First-principles data

Task: estimate the r²SCAN result for SrZnS₂ [Cmc2₁, no. 36].
Answer: mass density 3.80 g/cm^3, energy relative to competing phases 41 meV atom⁻¹ and energy of cohesion 3.98 eV atom⁻¹